First-principles data

the gas-phase protolysis Zr(NH2)2F2 + NH3 → Zr(NH2)3F + HF / ωB97M-V//ωB97X-D3(BJ) (remark: this method missed its lab check on transition metals' reaction enthalpies) / ΔH_rxn at 298 K 115.8 kJ mol⁻¹ / reaction Gibbs free energy (T = 100 °C, p = 1 bar) 119.3 kJ mol⁻¹ / reaction Gibbs free energy (T = 200 °C, p = 1 bar) 119.7 kJ mol⁻¹ / reaction Gibbs free energy (T = 300 °C, p = 1 bar) 119.9 kJ mol⁻¹ / reaction Gibbs free energy (T = 400 °C, p = 1 bar) 119.8 kJ mol⁻¹
homogeneous gas reaction in which Pt(CH3)2(CO)2 oxidatively adds H2O to afford PtH(CH3)2(OH)(CO)2 / PBE0-D3(BJ)//ωB97X-D3(BJ) (remark: the same calculation in ωB97M-V missed its lab check on transition metals' reaction enthalpies; the path may end in a higher isomer of the product) / ΔH_rxn at 298 K 142.3 kJ mol⁻¹
the gas-phase ligand exchange Cu(iPr-amd) + SiH(CH3)3 → CuH + Si(CH3)3(N(C(CH3)(NCH(CH3)2))(CH(CH3)2)), iPr-amd: N,N'-diisopropylacetamidinate / ωB97M-V//ωB97X-D3(BJ) (remark: not checked against measurements) / ΔH_rxn at 298 K 9.4 kJ mol⁻¹ / reaction Gibbs free energy (T = 100 °C, p = 1 bar) 24.0 kJ mol⁻¹ / reaction Gibbs free energy (T = 200 °C, p = 1 bar) 27.8 kJ mol⁻¹ / reaction Gibbs free energy (T = 300 °C, p = 1 bar) 31.4 kJ mol⁻¹ / reaction Gibbs free energy (T = 400 °C, p = 1 bar) 35.0 kJ mol⁻¹
homogeneous gas-phase ligand metathesis Sn(CH3)4 + SiH3N(CH3)2 → Sn(N(CH3)2)(CH3)3 + SiH3CH3 / ωB97M-V//ωB97X-D3(BJ) (remark: not checked against measurements) / ΔH_rxn at 298 K 30.6 kJ mol⁻¹ / reaction Gibbs free energy (T = 100 °C, p = 1 bar) 31.3 kJ mol⁻¹ / reaction Gibbs free energy (T = 200 °C, p = 1 bar) 31.8 kJ mol⁻¹ / reaction Gibbs free energy (T = 300 °C, p = 1 bar) 32.3 kJ mol⁻¹ / reaction Gibbs free energy (T = 400 °C, p = 1 bar) 32.9 kJ mol⁻¹
the gas-phase protolysis Mo(CH3O)F5 + CH3OH → Mo(CH3O)2F4 + HF / PBE0-D3(BJ)//ωB97X-D3(BJ) (remark: the same calculation in ωB97M-V missed its lab check on transition metals' reaction enthalpies) / ΔH_rxn at 298 K -26.5 kJ mol⁻¹
the gas-phase protolysis SiCl(CH3)3 + CH3C(O)OH → Si(CH3)3(OC(CH3)(O)) + HCl / r²SCAN-D4//ωB97X-D3(BJ) / ΔH_rxn at 298 K 7.8 kJ mol⁻¹
gas-phase proton-transfer reaction TaF5 + PH3 → Ta(PH2)F4 + HF / ωB97M-V//ωB97X-D3(BJ) (remark: this method missed its lab check on transition metals' reaction enthalpies) / ΔH_rxn at 298 K 133.2 kJ mol⁻¹ / reaction Gibbs free energy (T = 100 °C, p = 1 bar) 130.4 kJ mol⁻¹ / reaction Gibbs free energy (T = 200 °C, p = 1 bar) 129.3 kJ mol⁻¹ / reaction Gibbs free energy (T = 300 °C, p = 1 bar) 128.0 kJ mol⁻¹ / reaction Gibbs free energy (T = 400 °C, p = 1 bar) 126.5 kJ mol⁻¹
gas-phase protolysis Ni(CH2CHCH2)2 + CH3C(O)OH → Ni(CH2CHCH2)(CH3C(O)O) + CH3CHCH2 / r²SCAN-D4//ωB97X-D3(BJ) (remark: the same calculation in ωB97M-V missed its lab check on transition metals' reaction enthalpies) / ΔH_rxn at 298 K -31.9 kJ mol⁻¹